{"compound": "Ru(CH3NC(CH3)NCH2)(Me-amd)(CO)2 adsorbed on Ru(10-11)", "system": "Me-amd: N,N'-dimethylacetamidinate", "method": "rev-vdW-DF2", "remark": "this method missed its lab check", "formation energy (against Ru(s), CH4(g), NH3(g), H2O(g) and H2(g)) [eV]": 7.84}
{"compound": "NHN adsorbed on the W(110) surface", "method": "rev-vdW-DF2", "remark": "this method missed its lab check", "formation energy (against NH3(g) and H2(g)) [eV]": -0.39}
{"compound": "CCHCH2CCCH2CH2CO adsorbed on Ir(211)", "method": "RPBE//rev-vdW-DF2", "remark": "the same calculation in rev-vdW-DF2 missed its lab check", "formation energy (against CH4(g), H2O(g) and H2(g)) [eV]": 9.42}
{"compound": "CH3CH2CHC adsorbed on Si/Ti-terminated C54-TiSi2(131) (axes a < b < c)", "method": "RPBE//rev-vdW-DF2", "remark": "the same calculation in rev-vdW-DF2 missed its lab check", "formation energy (against CH4(g) and H2(g)) [eV]": 4.04}
{"compound": "V_O filled by one H in low-density amorphous InGaZnO₄ (mass density 4.75 g/cm³)", "system": "site average, EF at the conduction-band edge, referenced to ½O₂ and ½H₂", "method": "HSE06 (relaxed in HSE06)", "remark": "a learned potential made the glass; not checked against measurements; some of its traps are shallow in r2SCAN, and may ionise in a larger cell", "formation energy (charge -1) [eV]": 3.90}
{"compound": "F on O's site in amorphous In-Ga oxide (In:Ga = 1:5)", "system": "at an O site originally bonded to Ga at 1.85 Å, Ga at 1.90 Å, Ga at 1.91 Å, Fermi level at the conduction band minimum, against ½F2 and ½O2", "method": "HISS", "remark": "a learned potential made the glass; not checked against measurements; one site in one model", "formation energy (charge +1) [eV]": 1.16, "formation energy (charge -1) [eV]": 0.44}
{"compound": "BHN(C(CH₃)(NCH₃))(CH₃)/Cu(111)", "method": "rev-vdW-DF2", "remark": "this method missed its lab check", "formation energy (against BH3(g), NH3(g), CH4(g) and H2(g)) [eV]": 2.55}
{"compound": "CH₂OH adsorbed on the Co(0001) surface", "method": "RPBE//rev-vdW-DF2", "remark": "the same calculation in rev-vdW-DF2 missed its lab check", "formation energy (against CH4(g), H2O(g) and H2(g)) [eV]": 2.09}
{"compound": "interstitial F in amorphous In-Ga-O with an In/Ga atomic ratio of 3/1", "system": "fluoride site in the -1 state, F bound to 2 In (2.07, 2.08 Å), EF at the CB edge, ref. ½F₂", "method": "HSE06 (relaxed in HSE06)", "remark": "a learned potential made the glass; not checked against measurements; one site in one model", "formation energy (charge -1) [eV]": -2.76}
{"compound": "one F atom replacing one O atom in a-Ga₂O₃", "system": "O site, d(Ga–O) = 1.82, 1.91, 1.95 Å in the defect-free cell, EF = E_CBM, chemical potentials from ½F₂ and ½O₂", "method": "HSE06", "remark": "a learned potential made the glass; not checked against measurements; one site in one model", "formation energy (charge +1) [eV]": -0.13}
{"compound": "AlH3Cl adsorbed on Al-terminated γ-TiAl(110)", "method": "optB88-vdW//rev-vdW-DF2", "remark": "the same calculation in rev-vdW-DF2 missed its lab check; a bond is so stretched that an adsorbate may be little more than its pieces", "formation energy (against Al(s), HCl(g) and H2(g)) [eV]": -2.73}
{"compound": "CCHCHC on N/Ti-terminated TiN(100)", "method": "RPBE//rev-vdW-DF2", "remark": "the same calculation in rev-vdW-DF2 missed its lab check", "formation energy (against CH4(g) and H2(g)) [eV]": 8.37}
{"compound": "TaN", "space_group": "P-62m", "system": "neutral Ta vacancy", "method": "r2SCAN", "remark": "not checked against measurements", "formation energy (against bulk Ta) [eV]": 2.78}
{"compound": "one H substituting for O in amorphous In-Ga-Zn oxide (In:Ga:Zn = 5:1:6)", "system": "5-site average, 2 In + 2 Zn coordination, EF = EC, ½O₂ and ½H₂ references", "method": "HSE06", "remark": "a learned potential made the glass; not checked against measurements; some of its traps are shallow in r2SCAN, and may ionise in a larger cell", "formation energy (charge -1) [eV]": 4.27}
{"compound": "chain-C6 adsorbed on Rh(211)", "system": "chain-C6: a chain of bare carbon atoms", "method": "RPBE//rev-vdW-DF2", "remark": "the same calculation in rev-vdW-DF2 missed its lab check", "formation energy (against CH4(g) and H2(g)) [eV]": 11.02}
{"compound": "SiI₃ adsorbed on Ru/Si-terminated CsCl-type RuSi(110)", "method": "RPBE//rev-vdW-DF2", "remark": "the same calculation in rev-vdW-DF2 missed its lab check", "formation energy (against HI(g), SiH4(g) and H2(g)) [eV]": -2.86}
{"compound": "SiCl adsorbed on the Ni(111) surface", "method": "optB88-vdW//rev-vdW-DF2", "remark": "the same calculation in rev-vdW-DF2 missed its lab check", "formation energy (against SiH4(g), HCl(g) and H2(g)) [eV]": -2.19}
{"compound": "SiH₂I on Si/Ti-terminated Ti₅Si₃(0001)", "method": "RPBE//rev-vdW-DF2", "remark": "the same calculation in rev-vdW-DF2 missed its lab check; the program warned about an electronic state", "formation energy (against SiH4(g), HI(g) and H2(g)) [eV]": -2.31}
{"compound": "Cl on O's site in amorphous In-Ga-Zn oxide (In:Ga:Zn = 2:3:1)", "system": "at an O site originally bonded to Ga at 1.86 Å, Zn at 2.05 Å, In at 2.10 Å, In at 2.30 Å, Fermi level at the conduction band minimum, against ½Cl2 and ½O2", "method": "DD-PBE0", "remark": "a learned potential made the glass; not checked against measurements; one site in one model", "formation energy (charge +1) [eV]": 2.90}
{"compound": "chain-C6 adsorbed on Si-terminated CoSi2(111)", "system": "chain-C6: a chain of bare carbon atoms", "method": "rev-vdW-DF2", "remark": "this method missed its lab check; the surface itself rearranges", "formation energy (against CH4(g) and H2(g)) [eV]": 11.56}
{"compound": "Mo((CH3)3CNH)(NH) adsorbed on Mo/N-terminated β-Mo2N(001)", "method": "optB88-vdW//rev-vdW-DF2", "remark": "the same calculation in rev-vdW-DF2 missed its lab check", "formation energy (against Mo(s), CH4(g), NH3(g) and H2(g)) [eV]": 1.11}
{"compound": "CHCHCC on Al/Ir-terminated IrAl(110)", "method": "rev-vdW-DF2", "remark": "this method missed its lab check", "formation energy (against CH4(g) and H2(g)) [eV]": 5.45}
{"compound": "CNH₂ adspecies on the Si termination of NiSi₂(111)", "method": "r²SCAN+rVV10//rev-vdW-DF2", "remark": "the same calculation in rev-vdW-DF2 missed its lab check", "formation energy (against CH4(g), NH3(g) and H2(g)) [eV]": 2.84}
{"compound": "MoO(N(CH3)2) adsorbed on Mo(321)", "method": "rev-vdW-DF2", "remark": "this method missed its lab check", "formation energy (against Mo(s), CH4(g), NH3(g), H2O(g) and H2(g)) [eV]": -0.99}